Calculated properties

hydroxylated α-cristobalite SiO2(101) surface with a single-silanol density of 4.9 OH/nm², etch step (*O)2SiF2 + H(g) → (*O)SiHF2 + *O• (H• breaking the Si-O back bond, from the Si side; once the site has reacted with 1 HF), 1.63 nm² slab cell
functional: transition-state theory on HSE06-D3(BJ)//r²SCAN+rVV10 with a ωB97M-V cluster correction
remark: r2SCAN+rVV10 missed its lab check on barriers; semilocal DFT tends to lower or remove radicals' barriers
log10(rate/s⁻¹) per free site, from the gas at 1 Torr and 25 °C: -41.6
log10(rate/s⁻¹) per free site, from the gas at 1 Torr and 250 °C: -21.5
log10(rate/s⁻¹) per free site, from the gas at 1 Torr and 600 °C: -10.9

H-terminated Si(001)-(2×1), reaction SiCl2(g) + H* → SiHCl2* (insertion in a surface bond) at a surface Ge atom next to Ge, in-plane supercell area 2.36 nm²
functional: transition-state theory on HSE06-D3(BJ)//r²SCAN+rVV10
remark: not checked against measurements
log10(rate/s⁻¹) per free site from the gas at 1 Torr, 400 °C: 2.4
log10(rate/s⁻¹) per free site from the gas at 1 Torr, 600 °C: 2.3
log10(rate/s⁻¹) per free site from the gas at 1 Torr, 800 °C: 2.2
log10(rate/s⁻¹) per free site from the gas at 1 Torr, 1000 °C: 2.2
log10 k_ads→TS (k in s⁻¹) at 400 °C: 8.4
log10 k_ads→TS (k in s⁻¹) at 600 °C: 9.4

clean Si(111)-2×2 with adatoms, reaction SiH3Cl(g) → SiH3* + Cl* (dissociative adsorption; SiH3 goes to the Si rest atom and Cl to the Si adatom) at an adatom and the nearest rest atom (bare Si and bare Si), A_cell = 1.54 nm²
functional: transition-state theory on rev-vdW-DF2//r²SCAN+rVV10
remark: r2SCAN+rVV10 missed its lab check on barriers
log10(r/s⁻¹) per free site from the gas at 1 Torr and 400 °C: 3.2
log10(r/s⁻¹) per free site from the gas at 1 Torr and 600 °C: 3.0
log10(r/s⁻¹) per free site from the gas at 1 Torr and 800 °C: 2.9
log10(r/s⁻¹) per free site from the gas at 1 Torr and 1000 °C: 2.8
log10 surface reaction rate constant (s⁻¹, from the adsorbed state, 400 °C): 10.1
log10 surface reaction rate constant (s⁻¹, from the adsorbed state, 600 °C): 10.3

clean Ge(001)-2×1, strained by +1.5% in its plane, reaction SiH2Cl2(g) → SiHCl2* + H* (dissociative adsorption) at the two atoms of one dimer (bare Ge and bare Ge), 2.64 nm² cell
functional: transition-state theory on HSE06-D3(BJ)//r²SCAN+rVV10
remark: r2SCAN+rVV10 missed its lab check on barriers
log10(rate/s⁻¹) per free site from the gas at 1 Torr, 300 °C: 1.1
log10(rate/s⁻¹) per free site from the gas at 1 Torr, 400 °C: 1.1
log10(rate/s⁻¹) per free site from the gas at 1 Torr, 500 °C: 1.1
log10 k_ads→TS (k in s⁻¹) at 300 °C: 7.1
log10 k_ads→TS (k in s⁻¹) at 400 °C: 7.8
log10 k_ads→TS (k in s⁻¹) at 500 °C: 8.3

β-Si3N4(0001) with NH2 at 6.0 × 10¹⁴ cm⁻² and NH at 6.0 × 10¹⁴ cm⁻², reaction N-SiH2I* + NH2 → N-SiHI* + NH3 (hydrogen abstraction by a radical; following N-H* + SiH2I2 → N-SiH2I* + HI; the grafted Si is bonded to one NH of the surface), A_cell = 1.50 nm²
functional: transition-state theory on HSE06-D3(BJ)//r²SCAN+rVV10
remark: not checked against measurements
log10(r/s⁻¹) per free site from the gas at 1 Torr and 100 °C: 4.7
log10(r/s⁻¹) per free site from the gas at 1 Torr and 200 °C: 4.4
log10(r/s⁻¹) per free site from the gas at 1 Torr and 300 °C: 4.3
log10(r/s⁻¹) per free site from the gas at 1 Torr and 400 °C: 4.2
log10 surface reaction rate constant (s⁻¹, from the adsorbed state, 100 °C): 10.7
log10 surface reaction rate constant (s⁻¹, from the adsorbed state, 200 °C): 10.8